Simulation summary

1. SiF2 adsorbed on amorphous Al2O3 with 7.2 OH per nm², coverage 0.90 per nm², intact: r2SCAN+rVV10 (remark: one small patch, and a learned potential made the glass; the surface is metastable, as it has a lower form; a bond of the surface opens) net Bader charge on the adsorbate -0.03 e, vacuum level shift on adsorption 0.25 eV
2. Zn(C2H5)2 adsorbed on the Mo(110) surface precovered with 3.6 × 10^14 C2H5/cm², in-plane cell area 1.12 nm²: rev-vdW-DF2 (remark: the layer rearranges into a higher form than its reference, and a lower one may exist; an adsorbed state may be short-lived) net Bader charge on the adsorbate -0.51 e, work function change on adsorption 0.25 eV, highest harmonic wavenumber of the adsorbate 2999 cm-1
3. In(NMe2)3 adsorbed on bare β-Ga2O3(010), 0.73 intact molecules per nm²: r2SCAN+rVV10 (remark: the surface is metastable, as it has a lower form) net Bader charge on the adsorbate 0.36 e, vacuum level shift on adsorption -1.70 eV
4. TaCl5 adsorbed at the fluorinated (-111) face of monoclinic HfO2, 18.3 F per square nanometre, 0.76 intact molecules per nm²: r2SCAN+rVV10 (remark: partly dissociated, with a bond stretched by over 18%; the surface is metastable, as it has a lower form; a bond of the surface opens) net Bader charge on the adsorbate 0.15 e, vacuum level shift on adsorption -0.87 eV
5. EtCOOH adsorbed on bare Ge(100), with buckled dimers (p(2×2)), coverage 0.78 per nm², intact: r2SCAN+rVV10 net Bader charge on the adsorbate -0.03 e, vacuum level shift on adsorption -0.75 eV
6. HNMe2 adsorbed on Ir(111), with a quarter layer of O in fcc hollows (2×2), 0.98 intact molecules per nm²: r2SCAN+rVV10 net Bader charge on the adsorbate 0.26 e, work function change on adsorption -1.19 eV
7. MeCHO adsorbed on α-cristobalite SiO2(101) with 2.4 OSiMe3 and 2.4 OH per nm², 0.61 intact molecules per nm²: r2SCAN+rVV10 (remark: distant slab atoms move, so it may depend on the cell's size; one of several forms of this termination; at best metastable, as a reacted form is lower in r2SCAN+rVV10) net Bader charge on the adsorbate 0.03 e, vacuum level shift on adsorption -0.21 eV
8. atomic Rh adsorbed on Rh(111) precovered with 7.9 CO per nm², in-plane cell area 1.01 nm²: rev-vdW-DF2 net Bader charge on the adsorbate 0.56 e, work function change on adsorption -0.75 eV, highest harmonic wavenumber of the adsorbate 182 cm-1
9. CH3O adsorbed on Ru(0001) precovered with 1.9 (EtCp) per nm², 1.59 nm² cell: rev-vdW-DF2 net Bader charge on the adsorbate -0.52 e, work function change on adsorption -0.13 eV, highest harmonic wavenumber of the adsorbate 2987 cm-1
10. NF3 on the TiN(111) surface passivated by 1 ML of oxygen in the next nitrogen lattice sites, a third of it O-H groups and the rest bare O, 1.08 intact molecules per nm²: r2SCAN+rVV10 (remark: an idealized termination; at best metastable, as a reacted form is lower in r2SCAN+rVV10) net Bader charge on the adsorbate -0.01 e, work function change on adsorption 0.12 eV
11. MoO2Br2 adsorbed on the O-precovered (12.1 nm⁻²), Si-terminated (112) surface of tetragonal MoSi2, in-plane cell area 1.24 nm²: rev-vdW-DF2 (remark: the surface itself rearranges; the layer rearranges into a higher form than its reference, and a lower one may exist; it may split as it lands; the layer has a lower arrangement that the search missed; may include a further rebuilding of the surface) net Bader charge on the adsorbate -0.79 e, work function change on adsorption -0.39 eV, highest harmonic wavenumber of the adsorbate 1002 cm-1
12. Si2 adsorbed on Ni/Si-terminated NiSi(111): rev-vdW-DF2 (remark: an adsorbate's atoms are at most weakly bonded to each other) net Bader charge on the adsorbate 0.17 e, work function change on adsorption (one adsorbate per 1.16 nm²) 0.03 eV, highest harmonic wavenumber of the adsorbate 286 cm-1
13. adsorbed SiN on Co/Si-terminated CoSi(100): rev-vdW-DF2 net Bader charge on the adsorbate -0.96 e, work function change on adsorption (one adsorbate per 1.17 nm²) 0.11 eV, highest harmonic wavenumber of the adsorbate 684 cm-1
14. BBB adsorbed on Si-terminated tetragonal WSi2(112): rev-vdW-DF2 net Bader charge on the adsorbate -2.15 e, work function change on adsorption (one adsorbate per 1.24 nm²) 0.19 eV, highest harmonic wavenumber of the adsorbate 1046 cm-1
15. AlH(CH3)2F adsorbed on the (100) facet of RuAl with Al as the terminating layer: rev-vdW-DF2 net Bader charge on the adsorbate -1.15 e, work function change on adsorption (one adsorbate per 1.07 nm²) 0.18 eV, highest harmonic wavenumber of the adsorbate 3024 cm-1
16. Ti(NMe2)4 adsorbed on bare CoSi2(111), ending in a Si-Co-Si trilayer, coverage 0.91 per nm², intact: r2SCAN+rVV10 net Bader charge on the adsorbate -0.91 e, work function change on adsorption -2.08 eV
17. MgCp2 adsorbed on β-Si3N4(0001) with 6.0 NH2 and 6.0 NH per nm², 0.67 intact molecules per nm²: r2SCAN+rVV10 (remark: partly dissociated, with a bond stretched by over 18%) net Bader charge on the adsorbate 0.01 e, vacuum level shift on adsorption 0.94 eV
18. AsH3 adsorbed on bare bixbyite Y2O3(111), coverage 0.52 per nm², intact: r2SCAN+rVV10 (remark: at best metastable, as a reacted form is lower in r2SCAN+rVV10) net Bader charge on the adsorbate 0.00 e, vacuum level shift on adsorption -0.14 eV
19. SiMe2Cl2 adsorbed on bare C54-TiSi2(001), 0.64 intact molecules per nm²: r2SCAN+rVV10 (remark: the thin slab distorts; the surface is metastable, as it has a lower form; at best metastable, as a reacted form is lower in r2SCAN+rVV10) net Bader charge on the adsorbate -0.08 e, work function change on adsorption -0.85 eV
20. Co(0001) with adsorbed CH3NHCH: rev-vdW-DF2 net Bader charge on the adsorbate -0.30 e, work function change on adsorption (one adsorbate per 0.85 nm²) -1.16 eV, highest harmonic wavenumber of the adsorbate 3380 cm-1